Simulation summary

At the DFT (PBEsol) level, cubic ordered Sc0.25Ga0.75N [Pm-3m, no. 221] shows a ρ of 6.465 g/cm³, a mean NN distance of 2.151 Å, an a of 4.303 Å, an average distance from Sc to its 6 nearest neighbors of 2.151 Å and an average distance from Ga to its 6 nearest neighbors of 2.151 Å.
According to WC, the monoclinic Ge2N4Si(010) surface [P2_1/m, no. 11] (4.5 Å slab) has an ionisation energy of 6.0 eV.
At the DFT (PBEsol) level, a neutral titanium vacancy in rhombohedral Mg2O6SiTi [R3, no. 146] (40-site supercell) shows a mean radial shift ⟨Δr⟩ of the defect's first neighbours (negative if inward) of 0.179 Å and a maximum displacement of a host atom from its unrelaxed position of 0.314 Å.
According to TPSS, the monoclinic ordered AlAs0.25Sb0.75(010) surface [Cm, no. 8] (6.4 Å slab) has an ionisation energy of 5.0 eV.
According to DFT (PBE), ZrMoSi [Fmmm] has a DOS within ~0.2 eV of EF of 0.778 states/eV per atom.
According to rVV10, a sheet of PbBr2 [R-3m] (5 layers) has a mean NN distance of 3.083 Å, a thickness excluding van der Waals radii of 28.34 Å and an average layer spacing d_avg of 6.232 Å.
According to DFT (LDA), the tetragonal In4K(100) surface [I4/mmm, no. 139] (4.9 Å slab) has a theoretical bandgap energy of 0.0 eV.
At the DFT (PBE) level, the cubic MgTi(110) surface [Pm-3m, no. 221] (7.1 Å slab) shows a WF of 3.6 eV.
At the MACE-MPA-0 (machine-learned potential) level, rhombohedral ordered PbS0.5Se0.5 [R-3m, no. 166] shows an atomic volume of 29 Å³ per atom.
According to PBE+D3, the wurtzite AlN(10-10) surface (5.4 Å slab) (remark: doubtful: it includes the strain energy of another functional's geometry) has a surface energy per unit area of 2.3 J m⁻².
According to DFT (r2SCAN), bismuth on the tin site in tetragonal CoSn2 [I4/mcm, no. 140] (1 of 16 replaced) has a substitution energy of 0.8 eV.
At the DFT (r2SCAN) level, the alpha-cristobalite GeO2(001) surface (14.4 Å slab) shows an ionisation energy of 8.3 eV.